DFT results

Compound & System & Functional & Remark & Intrinsic coercive field from the path's steepest slope (forward) [MV/cm] & Intrinsic coercive field from the path's steepest slope (backward) [MV/cm] \\
\hline
polar HfO2 (Pca2_1, No. 29) with 12.5% Y occupancy of the cation positions, the dopants grouped on adjoining sites and 3.12% of the O positions left empty to compensate & polar–spacer layer exchange pathway, uniform ferroelectric switching in a Hf28Y4O62 supercell at zero stress & DFT (LDA) & the same calculation in r2SCAN+rVV10 missed its lab check; real films switch at far lower fields & 9.1 & 3.1 \\
Pca2₁ ZrO2 with Zn on 3.12% and W on 3.12% of the cation sites & 0 GPa, one Zr30ZnWO64 quasirandom supercell, spatially uniform +P to −P switching, tetragonal pathway & r2SCAN+rVV10 & this method missed its lab check; real films switch at far lower fields & 6.2 & 9.6 \\
ZnO (wurtzite), In content 12.5% of cation sites, compensating cation vacancies 6.25% of cation sites & stress-free, single Zn39In6O48 special quasirandom structure, collective polarization reversal through the hexagonal-BN-like intermediate & DFT (LDA) & the same calculation in r2SCAN+rVV10 missed its lab check; real films switch at far lower fields & 12.1 & 8.4 \\
wurtzite GaN with Zn on 8.33% of the cation sites and Ge on 8.33% of the cation sites & stress-free, one quasi-random Ga40Zn4Ge4N48 cell, uniform polarization reversal through the layered hexagonal structure & DFT (r2SCAN) & the same calculation in r2SCAN+rVV10 missed its lab check; real films switch at far lower fields & 38.3 & 38.9 \\
polar orthorhombic (Pca21) ZrO2 with La on 6.25% of the cation sites and Nb on 6.25% of the cation sites & (001) film at 0% biaxial strain, one quasi-random Zr28La2Nb2O64 cell, uniform polarization reversal with the polar and spacer layers swapping roles & DFT (LDA) & the same calculation in r2SCAN+rVV10 missed its lab check; real films switch at far lower fields & 6.4 & 7.3 \\
polar orthorhombic Hf0.25Zr0.75O2 (space group 29) with cation-site Ga at 12.5% and compensating O vacancies on 3.12% of the O sublattice & zero stress, single Zr21Hf7Ga4O62 SQS, homogeneous polarization switching via Pbcm, O ions crossing the cation planes & r2SCAN+rVV10 & this method missed its lab check; the polar phase is strongly distorted; includes an atom's hop to another site; real films switch at far lower fields & 16.8 & 13.3 \\